DFT results

formula; space group; case; functional; remark; result
β-TaON; -; interstitial Ta (Ta_i); r2SCAN with HSE06 band edges; further charges may be stable; "unpaired electrons (charge +5) 0.00; unpaired electrons (charge +4) 1; unpaired electrons (charge +3) 0.00; unpaired electrons (charge +2) 1; unpaired electrons (charge +1) 0.00"
SrCa(CO3)2; Pmc21; interstitial H (H_i); HSE; -; "transition level above valence band (+1/-1) 3.46 eV; transition level below conduction band (+1/-1) 3.33 eV"
MgNi4O5(O2)2 (010) surface; P2/c; terminated by 2 O over 2 O and Mg; r²SCAN; -; "moment within spheres of topmost atoms (O) 0.35 μB; moment within spheres of topmost atoms (Ni) 1.56 μB"
low quartz (SiO2); -; N-B pair (N_O–B_Si); HSE; "B_Si–N_O(+2) has rearranged away from the named sites; the host may rearrange around B_Si–N_O(+2)"; binding energy (positive if they attract) (B_Si(+1) + N_O(+1) → B_Si–N_O(+2)) 2.75 eV
Ba2PtZrO6; Fm-3m; vacancy on the Zr sublattice (V_Zr); r2SCAN with HSE06 band edges; further charges may be stable; "transition level above valence band (-3/-4) 1.20 eV; transition level below conduction band (-3/-4) 2.12 eV"
ilmenite-type ZnSnO3; R-3; self-trapped hole; r²SCAN; -; "trapping energy 0.32 eV; level above valence band 1.17 eV; distortion energy 0.85 eV; hopping barrier 0.03 eV"
spinel ZnIn2O4; Fd-3m; interstitial In (In_i); HSE; further charges may be stable; "transition level above valence band (+3/+2) 2.71 eV; transition level below conduction band (+3/+2) 0.24 eV; transition level above valence band (+2/+1) 2.84 eV; transition level below conduction band (+2/+1) 0.11 eV; transition level above valence band (+1/0) 2.92 eV; transition level below conduction band (+1/0) 0.03 eV"
PbUO2(SeO3)2; Pmc21; N on O's site, site 4c at 0.35 0.35 0.61; r2SCAN with HSE06 band edges; -; "unpaired electrons (charge +3) 0.00; unpaired electrons (charge +2) 1; unpaired electrons (charge +1) 0.00; unpaired electrons (charge -1) 0.00"
Ca3Mn2O7; Cmc21; neutral vacancy on the O sublattice (V_O), 8b position, fractional coordinates (0.11, 0.04, 0.18), oxygen-rich conditions; r2SCAN+U; -; change of net moment 0.0 μB
C14H16N2O8Zn (120) surface; P-1; terminated by HO over H, from the bulk band edges; r2SCAN+rVV10; -; ionization energy 6.02 eV
Fe2GeO5 (011) surface; P-1; terminated by O over O and Fe, from the bulk band edges; HSE; -; ionization energy 8.25 eV
Cu2O3; R-3c; -; r²SCAN; -; volume 9.4 Å³ per atom
LiIrB (001) surface; Fddd; terminated by a half layer of Li over Ir; r²SCAN; -; work function 3.48 eV
ScPSe3; R-3; -; r2SCAN+rVV10; -; "nearest neighbours (P–P) 2.26 Å; nearest neighbours (P–Se) 2.29 Å; nearest neighbours (Sc–Se) 2.71 Å"
BaZrP; P4/nmm; -; r2SCAN+rVV10; -; "layer thickness between outermost nuclei 6.32 Å; layer strain when freed -0.6 %; layer spacing in the crystal 10.64 Å; shortest contact between layers 5.15 Å"
monoclinic Ga2O3; -; Ga-S pair (Ga_i–S_O); HSE; S_O–Ga_i(+5) may not be converged; "metastable transition level above valence band (+5/+4) 1.56 eV; metastable transition level below conduction band (+5/+4) 2.62 eV"
C16H14N2O4Pb (110) surface; C2/c; terminated by a half layer of H over H; r2SCAN+rVV10; -; surface energy 0.10 J/m²
ScInO3; R-3; interstitial O (O_i), growth conditions giving the lowest defect formation energy; r2SCAN with HSE06 band edges; -; formation energy with Fermi level in mid gap 2.69 eV
CsSbF6; R-3; interstitial F (F_i); r2SCAN with HSE06 band edges; -; "transition level above valence band (+1/0) 1.44 eV; transition level below conduction band (+1/0) 6.41 eV; transition level above valence band (0/-1) 3.50 eV; transition level below conduction band (0/-1) 4.36 eV"
Al0.625Ti0.375N; P63mc; random mixed crystal; HSE; -; calculated band gap 0.73 eV
CaF2; Fm-3m; Na incorporated on the Ca sublattice (Na_Ca); DD-RSH-CAM; further charges may be stable; emission width at 300 K (electron capture at charge 0) 1.25 eV
rutile GeO2; P42/mnm; oxygen–germanium divacancy (V_O–V_Ge); PBE0; "the host may rearrange around v_Ge–v_O(+1); v_Ge–v_O can rearrange into a lower defect"; transition level above valence band (+1/-1) 1.68 eV
GdAl (110) surface; Pbcm; terminated by Gd over Gd and Gd; r²SCAN; -; surface energy 1.16 J/m²
ScTaO4; Pnc2; Zr incorporated on the Sc sublattice (Zr_Sc); HSE; further charges may be stable; "transition level above valence band (+1/0) 4.93 eV; transition level below conduction band (+1/0) 0.31 eV"
Y4Ga2O9; P21/c; antisite Y on the Ga sublattice (Y_Ga), 4e site (0.09, 0.67, 0.39); DD-RSH-CAM; -; "transition level above valence band (0/-2) 5.86 eV; transition level below conduction band (0/-2) 1.03 eV"
Nb2RuPdSn2; I-42d; (001) surface, ending in Nb2Sn2 over RuPd, from the bulk band edges; r²SCAN; -; electron affinity 3.91 eV
CsPbPuS3; P21/m; -; r2SCAN+rVV10; -; "energy above hull 54 meV/atom; cohesive energy 4.28 eV/atom; density 6.14 g/cm³; formation energy with spin-orbit coupling -1.428 eV/atom"
ordered Hf0.5Zr0.5O2; Pc; vacancy-Y pair (V_O–Y_Zr), ordered arrangement of the alloy atoms; PBE0; -; "transition level above valence band (+2/+1) 0.80 eV; transition level above valence band (+1/0) 4.26 eV; transition level above valence band (0/-1) 4.79 eV; transition level above valence band (-1/-3) 5.68 eV"
orthorhombic Ca2Si; -; interstitial H (H_i); r2SCAN with HSE06 band edges; -; "transition level above valence band (+1/-1) 0.29 eV; transition level below conduction band (+1/-1) 0.42 eV"
cristobalite-like GeSe2; I-42d; antisite Ge on the Se sublattice (Ge_Se); r2SCAN+rVV10 with HSE06 band edges; further charges may be stable; "transition level above valence band (+2/0) 0.49 eV; transition level below conduction band (+2/0) 1.88 eV; transition level above valence band (0/-2) 1.57 eV; transition level below conduction band (0/-2) 0.80 eV"
CoGeTe; Pbca; vacancy on the Te sublattice (V_Te), growth conditions giving the lowest defect formation energy; r2SCAN with HSE06 band edges; -; formation energy with Fermi level in mid gap 2.56 eV
ordered Ga0.5Al0.5Sb; P-4m2; Si incorporated on the Al sublattice (Si_Al), growth conditions giving the lowest defect formation energy; r2SCAN+rVV10 with HSE06 band edges; -; formation energy with Fermi level in mid gap 0.69 eV